monoclinic Cu₂CdGeTeSe₃ [Cm] was studied in r²SCAN+rVV10, where its rms displacement at 298 K (Cu, a) equals 0.136 Å, its rms displacement at 298 K (Cu, b) equals 0.135 Å, its rms displacement at 298 K (Cu, c) equals 0.140 Å, its rms displacement at 298 K (Cd, a) equals 0.129 Å, its rms displacement at 298 K (Cd, b) equals 0.132 Å and its rms displacement at 298 K (Cd, c) equals 0.137 Å. monoclinic GePN₃ [P2₁] was studied in r2SCAN meta-GGA, where its rms displacement at 298 K (Ge, a) equals 0.058 Å, its rms displacement at 298 K (Ge, b) equals 0.054 Å, its rms displacement at 298 K (Ge, c) equals 0.057 Å, its rms displacement at 298 K (P, a) equals 0.054 Å, its rms displacement at 298 K (P, b) equals 0.050 Å and its rms displacement at 298 K (P, c) equals 0.053 Å.